Calculated properties

[PBEsol] BiHgBaNa (No. 216), +0.5% (111) biaxial strain: energy relative to the unstrained cell = 0.141 meV/atom, mean in-plane stress, positive in tension = 0.208 GPa
[SevenNet-l3i5 (machine-learned potential)] Mo₁₂NbTa (No. 148), +0.75% (0001) biaxial strain: energy relative to the unstrained cell = 1.124 meV/atom, mean in-plane stress, positive in tension = 1.446 GPa
[PBEsol] SnGeSeTe (No. 160), -2% (10-10) biaxial strain: energy relative to the unstrained cell = 5.522 meV/atom, mean in-plane stress, positive in tension = -1.679 GPa
[LDA] Xe (No. 194), -3.6% (0001) biaxial strain: energy relative to the unstrained cell = 8.838 meV/atom, mean in-plane stress, positive in tension = -0.768 GPa
[PET-MAD-S 1.6 (machine-learned potential)] Pb₅SSe₄ (No. 12), +2% (001) biaxial strain: energy relative to the unstrained cell = 5.796 meV/atom, mean in-plane stress, positive in tension = 1.582 GPa
[PBEsol] VSc₂AsO₈ (No. 82), uniaxial strain ∥ [001]: +1%: energy relative to the unstrained cell = 0.491 meV/atom, uniaxial stress, positive in tension = 1.812 GPa
[PET-MAD-S 1.6 (machine-learned potential)] famatinite (Cu₃SbS₄), ε = +1.6% along [110], all other strain components zero: energy relative to the unstrained cell = 1.899 meV/atom, uniaxial stress, positive in tension = 1.928 GPa
[PET-OMat-S (machine-learned potential)] Al₂Fe₅Cr (No. 139), uniaxial strain ∥ [001]: +1.2%: energy relative to the unstrained cell = 0.803 meV/atom, uniaxial stress, positive in tension = 1.788 GPa
[PET-OMat-S+D3(BJ) (machine-learned potential)] TeBr (C2/m), +3.38% shear strain between [010] and [100]: energy relative to the unstrained cell = 2.008 meV/atom, shear stress = 0.590 GPa
[SevenNet-0 (machine-learned potential)] PtPdRb₂O₄ (No. 38), +2.4% (100) biaxial strain: energy relative to the unstrained cell = 4.051 meV/atom, mean in-plane stress, positive in tension = 1.116 GPa
[PET-MAD-S 1.6 (machine-learned potential)] Ga₄V₈BC₃ (No. 160), +1.6% (0001) biaxial strain: energy relative to the unstrained cell = 4.986 meV/atom, mean in-plane stress, positive in tension = 4.013 GPa
[r²SCAN+rVV10] BaGe₄O₉ (No. 150), +1.6% (11-20) biaxial strain: energy relative to the unstrained cell = 3.698 meV/atom, mean in-plane stress, positive in tension = 2.791 GPa
[PET-OMat-S (machine-learned potential)] AlMo₄W₂Ti (No. 160), uniaxial strain ∥ [0001]: -1%: energy relative to the unstrained cell = 1.191 meV/atom, uniaxial stress, positive in tension = -2.468 GPa
[SevenNet-l3i5 (machine-learned potential)] Sn₂Mn (No. 140), ε = +2.4% along [001], all other strain components zero: energy relative to the unstrained cell = 3.684 meV/atom, uniaxial stress, positive in tension = 2.268 GPa
[SCAN] KLaSn2O6 (P4/mmm), +2.4% uniaxial strain along [100], other dimensions held: energy relative to the unstrained cell = 6.650 meV/atom, uniaxial stress, positive in tension = 6.745 GPa
[PET-OMAD-S+D3(BJ) (machine-learned potential)] Al₄Ga₂P₅As (No. 8), +2% (001) biaxial strain: energy relative to the unstrained cell = 6.763 meV/atom, mean in-plane stress, positive in tension = 2.666 GPa
[PET-OMat-S (machine-learned potential)] Pb₆S₂SeTe₃ (No. 47), -0.75% (001) biaxial strain: energy relative to the unstrained cell = 0.887 meV/atom, mean in-plane stress, positive in tension = -0.599 GPa
[PET-MAD-S 1.6 (machine-learned potential)] Ga5P2AsSb2 (I-4m2), -2% biaxial strain in the (001) plane: energy relative to the unstrained cell = 6.410 meV/atom, mean in-plane stress, positive in tension = -2.177 GPa
[optPBE-vdW] TaAs (I41md), -1% uniaxial strain along [100]: energy relative to the unstrained cell = 0.866 meV/atom, uniaxial stress, positive in tension = -1.484 GPa
[PET-OMAD-S (machine-learned potential)] D022 Al₃Nb (No. 139), -1% (110) biaxial strain: energy relative to the unstrained cell = 2.819 meV/atom, mean in-plane stress, positive in tension = -3.018 GPa
[PET-OMat-S (machine-learned potential)] CuCr4AlSe8 (F-43m), +2% uniaxial strain along [110], other dimensions held: energy relative to the unstrained cell = 2.964 meV/atom, uniaxial stress, positive in tension = 2.250 GPa
[PBEsol] GaAl4N2P3 (R3m), +1.6% biaxial strain in the (10-10) plane, other dimensions held: energy relative to the unstrained cell = 6.377 meV/atom, mean in-plane stress, positive in tension = 3.906 GPa
[PBEsol] BaSiP2O8 (C2/m), -2.4% biaxial strain in the (001) plane, other dimensions held: energy relative to the unstrained cell = 14.62 meV/atom, mean in-plane stress, positive in tension = -7.686 GPa
[MACE-MPA-0+D3(BJ) (machine-learned potential)] rhombohedral InSe, -1.2% (10-10) biaxial strain: energy relative to the unstrained cell = 1.421 meV/atom, mean in-plane stress, positive in tension = -0.646 GPa